Simulation summary

## amorphous In-Ga-O with In:Ga = 1:1, In atom (neighbours O at 2.06, 2.08, 2.15, 2.24, 2.40 and 2.56 Å; nearest metal Ga at 3.06 Å; 5.25 Å from the defect) at an O vacancy holding one H (charge 0; as H on metal; the missing O was bonded to 3 In and 1 Ga; nearest metals Ga at 2.1 Å, In at 2.5 Å, In at 2.7 Å, In at 3.2 Å and In at 3.2 Å)
HSE06 on r2SCAN geometries results
remark: a learned potential made the glass; this form is never the stable one in HSE06
s-projected atomic spin population (PAW sphere): 0.002 electrons
p-electron spin moment of the atom within its PAW sphere: 0.002 electrons
spin-up minus spin-down d occupation in the atom's PAW sphere: 0.001 electrons

## C [#227], Cd at a substitutional site, net magnetization 3 μB (q = +1), 2 μB (q = 0)
DFT-r2SCAN results
remark: the carrier changes its orbital on the way; such barriers missed their lab check, and real ones can be far lower
classical hole-capture energy barrier from the crossing of the configuration-coordinate curves, initial charge 0: 1.63 eV

## uncovered (110) face of tungsten, N atom (bonded to H, C and N, and to W of the surface) of intact adsorbed benzotriazole, areal coverage of 0.88 per square nanometer
PBEsol ΔSCF on r2SCAN+rVV10 geometries results
remark: its lab check passed, but had no case like this
BE(N 1s) relative to the Fermi edge with single-line experimental calibration: 400.66 eV

## 4H-SiC, vanadium-for-Si substitution next to C on the Si site, 4H polytype, charge 0, spin 1/2, on the quasi-cubic site of Si and the quasi-cubic site of Si, about C1 symmetry, nucleus: Si with 4 C at 1.87 to 1.89 Å, 3.14 Å from the atom with the most spin
DD-PBE0 on HSE06 geometries results
net unpaired spin inside the atomic Voronoi polyhedron: 0.011 electrons

## beta-Ga$_2$O$_3$ [#12], vacancy on the O sublattice next to a Zn-for-Ga substitution, charge 0, spin 1/2, on the O site with 3 Ga at a mean 1.91 Å and the Ga site with 6 O at a mean 2.00 Å, about C1 symmetry, nucleus: O with 3 Ga at 1.84 to 1.95 Å, 1.85 Å from the atom with the most spin
PBEsol on HSE06 geometries results
remark: this charge is never the stable one
isotropic ¹⁷O hyperfine constant A$_{iso}$: -47.0 MHz
A$_{dip}$(¹⁷O) (A∥ = A$_{iso}$ + 2A_dip): -9.24 MHz
¹⁷O nuclear quadrupole coupling e²Qq/h: 6.61 MHz
net unpaired spin inside the atomic Voronoi polyhedron: 0.061 electrons

## Si$_4$O$_5$N$_2$-on-silicon system with (001) substrate orientation, added F atom (bonded to 1 Si at 1.58 Å; 3.9 Å into the amorphous Si4O5N2 from the interface) at an O vacancy with added F (charge 0; spin moment 1 μB; 2.1 Å into the amorphous Si4O5N2 from the interface) in a stack
HSE06 ΔSCF results
remark: atoms' shifts narrowly missed their lab check; one small model of the interface; the mean of any spin-split line
Si-VBM-referenced F 1s binding energy E$_b$ with single-line calibration to experiment: 685.93 eV

## amorphous In2O3, hydroxyl's H at an O vacancy holding two H (charge +2)
HSE06 on r2SCAN geometries results
remark: such values missed their lab check, which had only other elements; a learned potential made the glass
average absolute value of C_Q(²H) across 7 sites: 0.260 MHz
lowest absolute value of C_Q(²H) across 7 sites: 0.222 MHz
max abs(C_Q) for ²H over 7 sites: 0.289 MHz
²H NQCC (C_Q) magnitude scatter (1σ, N = 7 sites): 0.025 MHz

## amorphous In-Ga-O with In:Ga = 2:1, O atom (neighbours In at 2.16 Å (which has 5 O), In at 2.17 Å (5 O), In at 2.21 Å (5 O), In at 2.31 Å (6 O); 2.88 Å from the defect) at an O vacancy holding two H (charge 0; as two H on metals; the missing O was bonded to 4 In; nearest metals In at 2.2 Å, In at 2.2 Å, In at 2.3 Å, In at 2.4 Å and Ga at 3.7 Å)
DFT-r2SCAN results
remark: such values missed their lab check; a learned potential made the glass
¹⁷O QCC (C_Q): -3.10 MHz
quadrupolar asymmetry parameter η$_Q$: 0.69

## interstitial H near the interface of Al2O3 on In-terminated InP(001), 4.4 Å into the amorphous Al2O3 from interface 1, the upper cation-terminated (001) face of InP against Al2O3, bonded to 1 O at charge +1, bonded to 2 Al at charge -1
TASK results
remark: one site in one model; its depth differs with its charge; the same calculation in HSE06 missed its lab check
Hubbard U of the defect level, U_eff, with q = 0 as the middle charge state: -3.86 eV

## monoanion [Mn(C$_4$H$_3$O$_6$)(H$_2$O)$_3$]⁻ in water solution, octahedral, sextet, ligand bound by 1 alcohol O and 2 carboxyl O, protonated at alcohol O; ligand, in any protonation state: L-tartrate
B3LYP-D4/C-PCM with 12 explicit outer waters results
average of the Mn–O(alcohol) bond lengths: 2.123 angstrom
average Mn–O(carboxyl) bond length: 2.204 angstrom
average manganese–water bond length: 2.255 angstrom
number of hydrogen bonds accepted from the solute by outer-shell water molecules: 6
total number of HBs accepted from the outer solvating waters: 9

## nitrided SiO2 on the polar faces of 4H-SiC, Si atom (bonded to 1 H at 1.47 Å, 2 O at 1.63 to 1.64 Å and 1 N at 1.72 Å; bonded to the added H; 1.8 Å into the amorphous SiO2 from the interface at the Si face (0001) of 4H-SiC) at an O vacancy with added H (charge -1; 1.6 Å into the amorphous SiO2 from the interface at the Si face (0001) of 4H-SiC) in a stack
DFT-HSE06 results
remark: one small model of the interface; a lower structure may be missing
silicon partial atomic charge (IAO scheme, ground state): 1.46 e

## α-quartz SiO$_2$, interstitial Cu next to a Zr-for-Si substitution, charge +2, spin 1/2, about C1 symmetry, nucleus: O with 2 Si at 1.64 to 1.66 Å and 1 Cu at 2.28 Å, 2.28 Å from the atom with the most spin
PBEsol on HSE06 geometries results
isotropic ¹⁷O hyperfine constant A$_{iso}$: -16.2 MHz
A$_{dip}$(¹⁷O) (A∥ = A$_{iso}$ + 2A_dip): -7.51 MHz
¹⁷O nuclear quadrupole coupling e²Qq/h: -4.32 MHz
net unpaired spin inside the atomic Voronoi polyhedron: 0.042 electrons